| compound | space group | theory | result |
|---|---|---|---|
| Hg2SeTe | P-4m2 | DFT (PBE) | mass density 7.463 g/cm³; mean nearest-neighbour distance 2.774 Å; lattice constant a 4.580 Å; unit cell dimension c 6.446 Å; average nearest-neighbor distance at the 4-coordinate Hg site 2.801 Å |
| W2ZrS6 | P3m1 | GFN1-xTB (tight binding) | cell volume per atom 18 A^3/atom |